Calculated properties

Crystal & Space group & Method & Shear modulus μ [GPa] & Young's modulus E [GPa] & Poisson's ratio & ρ_calc [g/cm^3] & Bulk modulus of elasticity [GPa] & Ranganathan–Ostoja-Starzewski anisotropy index \\
\hline
Sc4RhAg2In & No. 166 & r2SCAN meta-GGA & 34.6 & 92.6 & 0.34 & 6.48 & 94.9 & 0.52 \\